Calculated properties

Within r2SCAN+rVV10, B2 TbBi (remark: 4f moments left out; the magnetic order is undecided) is found to have a magnetic moment per atom of 0.04 μB/atom.
Within DFT-r2SCAN, ordered Mn2Ga0.5Al2.5 (P4/mmm) is found to have a magnetic moment per atom of 0.00 μB/atom.
SrGaSn (P63/mmc) was studied in rev-vdW-DF2, where its magnetic moment per atom equals 0.00 μB/atom.
Within DFT-r2SCAN, NaGeIO6 (P312) is found to have a magnetic moment per atom of 0.00 μB/atom.
Cu2ZnGeTe4 (I-4) was studied in HSE06+D3, where its magnetic moment per atom equals 0.00 μB/atom.
Cu2SnTeSe2 (Imm2) was studied in DFT-r2SCAN, where its magnetic moment per atom equals 0.00 μB/atom.
Within DFT-r2SCAN, MnFeB (C2/m) is found to have a magnetic moment per atom of 0.00 μB/atom.
Within DFT-r2SCAN, γ''-NbNi3 (I4/mmm) is found to have a magnetic moment per atom of 0.00 μB/atom.
Ca2Pt6Si (C2/m) was studied in DFT-r2SCAN, where its magnetic moment per atom equals 0.00 μB/atom.
MnFeGaO4 (Imma) was studied in r2SCAN+U, where its magnetic moment per atom equals 0.00 μB/atom. Experiment gives MnFeGaO4 (spinel, Fd-3m) a saturation moment per atom of 0.119 μB (quenched).
B11 TiAg was studied in DFT-r2SCAN, where its magnetic moment per atom equals 0.00 μB/atom.
Within DFT-r2SCAN, ScHfRh2 (I4/mmm) is found to have a magnetic moment per atom of 0.00 μB/atom.
Within rev-vdW-DF2, ThRu2Si2 (I4/mmm) is found to have a magnetic moment per atom of 0.00 μB/atom.
Within r2SCAN+U, MgAlCrO4 spinel (Imma) is found to have a magnetic moment per atom of 0.00 μB/atom.
Within DFT-r2SCAN, SrLu2O4 (Pnma) is found to have a magnetic moment per atom of 0.00 μB/atom.
Within r2SCANh, SrCaLaBiO6 (P21) is found to have a magnetic moment per atom of 0.00 μB/atom.
Within DFT-PBEsol, CoPbGe (F-43m) is found to have a magnetic moment per atom of 0.00 μB/atom.
Within DFT-r2SCAN, BaZrTeO6 (P-31c) is found to have a magnetic moment per atom of 0.00 μB/atom.
Zr4NiP (P4/mcc) was studied in DFT-r2SCAN, where its magnetic moment per atom equals 0.00 μB/atom.
La2Al2Sn3 (C2/m) was studied in DFT-r2SCAN, where its magnetic moment per atom equals 0.00 μB/atom.
Within r2SCAN+rVV10, ordered Ga0.75Al0.25P (I-42m) is found to have a magnetic moment per atom of 0.00 μB/atom.
AgScSeS (R3m) was studied in DFT-r2SCAN, where its magnetic moment per atom equals 0.00 μB/atom.
Within DFT-r2SCAN, Y3Rh2Cu (P-3m1) is found to have a magnetic moment per atom of 0.00 μB/atom.
VCoAs (Pnma) was studied in DFT-PBEsol, where its magnetic moment per atom equals 0.00 μB/atom.